aqueous-phase reaction of H$_{3}$PO$_{4}$ with SiF$_{2}$(OH)(OSiH$_{3}$) to form SiF$_{2}$(OH)(OP(O)(OH)$_{2}$) and SiH$_{3}$(OH), 1 M undissociated species in pure water, implicit solvent only
functional: ωB97M-V/C-PCM//B3LYP-D4
remark: checked against only a few measurements
Gibbs energy of reaction at 25 °C: 24.6 kJ/mol

process H$_{2}$O + Si(OH)$_{3}$(OIn(OH)$_{2}$(H$_{2}$O)) → Si(OH)$_{4}$ + In(OH)$_{3}$(H$_{2}$O) in the aqueous phase, 1 M undissociated species in pure water, implicit solvent only
functional: ωB97M-V/SMD//B3LYP-D4
remark: checked against only a few measurements
Gibbs energy of reaction at 25 °C: 11.4 kJ/mol
electronic energy of reaction: 39.2 kJ/mol

solution-phase reaction CH$_{3}$C(O)OOH + GeH$_{2}$(OH)(GeH$_{3}$) → CH$_{3}$COOH + GeH(OH)$_{2}$(GeH$_{3}$) (solvent: water), 1 M undissociated species in pure water, implicit solvent only
functional: ωB97M-V/C-PCM//B3LYP-D4
remark: checked against only a few measurements
Gibbs energy of reaction at 25 °C: -372.1 kJ/mol

solution-phase reaction NH$_{3}$ + Si(OH)$_{3}$(SiH$_{3}$) → Si(OH)$_{3}$(NH$_{2}$) + SiH$_{4}$ (solvent: water), 1 M undissociated species in pure water, implicit solvent only
functional: PBE0-D3(BJ)/SMD//B3LYP-D4
remark: checked against only a few measurements
Gibbs energy of reaction at 25 °C: -67.7 kJ/mol

solution-phase reaction CH$_{3}$C(O)OOH + SiH(SiH$_{3}$)(OSiH$_{3}$)$_{2}$ → CH$_{3}$COOH + Si(OH)(SiH$_{3}$)(OSiH$_{3}$)$_{2}$ (solvent: water), 1 M undissociated species in pure water, implicit solvent only
functional: PBE0-D3(BJ)/SMD//B3LYP-D4
remark: checked against only a few measurements
Gibbs energy of reaction at 25 °C: -442.9 kJ/mol

aqueous reaction SiF3(OSiF3) + H2O → SiF3(OH) + SiF3(OH), 1 M undissociated species in pure water, implicit solvent only
functional: LC-ωPBE-D3(BJ)/SMD//B3LYP-D4
remark: checked against only a few measurements
Gibbs energy of reaction at 25 °C: -13.9 kJ/mol

the aqueous reaction NH2OH + Ti(OH)3(NHTi(OH)3) → Ti(OH)3(ONH2) + Ti(OH)3(NH2), undissociated molecules at 1 mol/L in pure water, no explicit solvent
functional: ωB97M-V/SMD//B3LYP-D4
remark: checked against only a few measurements
Gibbs energy of reaction at 25 °C: -100.0 kJ/mol
electronic energy of reaction: -94.5 kJ/mol

the aqueous reaction H2O + GeF(OH)3 → HF + Ge(OH)4, undissociated molecules at 1 mol/L in pure water, no explicit solvent
functional: r2SCAN-D4/SMD//B3LYP-D4
remark: checked against only a few measurements; the continuum hydrates HF too weakly
Gibbs energy of reaction at 25 °C: 23.5 kJ/mol

the aqueous reaction H3PO4 + Zr(OH)3(OZr(OH)3) → Zr(OH)3(OP(O)(OH)2) + Zr(OH)4, undissociated molecules at 1 mol/L in pure water, no explicit solvent
functional: LC-ωPBE-D3(BJ)/SMD//B3LYP-D4
remark: checked against only a few measurements
Gibbs energy of reaction at 25 °C: -23.1 kJ/mol

solution-phase reaction H$_{2}$O + Si(OH)(OSiH$_{3}$)$_{2}$(NHSiH$_{3}$) → SiH$_{3}$(OH) + Si(OH)$_{2}$(OSiH$_{3}$)(NHSiH$_{3}$) (solvent: water), 1 M undissociated species in pure water, implicit solvent only
functional: r2SCAN-D4/SMD//B3LYP-D4
remark: checked against only a few measurements
Gibbs energy of reaction at 25 °C: 3.1 kJ/mol

aqueous conversion of H$_{3}$PO$_{4}$ and In(OH)$_{2}$(NH$_{2}$)(H$_{2}$O) into NH$_{3}$ and P(O)(OH)$_{2}$(OIn(OH)$_{2}$(H$_{2}$O)), 1 M undissociated species in pure water, implicit solvent only
functional: LC-ωPBE-D3(BJ)/SMD//B3LYP-D4
remark: checked against only a few measurements
Gibbs energy of reaction at 25 °C: -6.4 kJ/mol

process HF + B(NH$_{2}$)$_{2}$(NHB(OH)(NH$_{2}$)) → B(NH$_{2}$)$_{3}$ + BF(OH)(NH$_{2}$) in the aqueous phase, 1 M undissociated species in pure water, implicit solvent only
functional: DLPNO-CCSD(T)/CBS//B3LYP-D4 plus ωB97M-V/SMD solvation
remark: ωB97M-V favors borates' fluorination far too much, to judge by measurements; the continuum hydrates HF too weakly
Gibbs energy of reaction at 25 °C: -55.7 kJ/mol